First-principles data

Co(0001) on Al-ended Ti2AlC(0001) (211 MAX structure) / r2SCAN+rVV10 / metal–substrate distance 2.03 Å
bixbyite-structured In2O3(110) with a Bi(0001) overlayer / r2SCAN+rVV10 / metal–substrate distance 2.33 Å
OsB2(110) with a Pt(111) overlayer / r2SCAN+rVV10 / metal–substrate distance 1.75 Å
YOF(0001) with a K(110) overlayer / r2SCAN+rVV10 / metal–substrate distance 2.63 Å
V-ended V2AlC(0001) with a Mo(110) overlayer / r2SCAN+rVV10 / metal–substrate distance 2.27 Å
HfC(110) with an Y(0001) overlayer / r2SCAN+rVV10 / metal–substrate distance 2.02 Å
Hf-ended SrHfO3(101) with a Li(110) overlayer / r2SCAN+rVV10 / metal–substrate distance 1.77 Å
Ni(001) on YSi(111) (CrB structure) / r2SCAN+rVV10 / metal–substrate distance 1.54 Å